Simulation summary

formula; symmetry; case; functional; result
alpha-zirconium monosilicide; Pnma, #62; -1.5% biaxial strain in the (001) plane; PBEsol; "maximum first-shell bond length around silicon 2.884 angstrom; strain component in the direction normal to (001) 0.773 %"
HgZnSiSe2S2; P-4, #81; +3% biaxial strain in the (110) plane, other dimensions held; PBE+D3(BJ); direction-averaged hole mass m_h (harmonic mean) 0.633 m_e